* YbSi in Cmcm: GGA-PBE longest distance from Yb to its first shell of neighbours 3.877 Å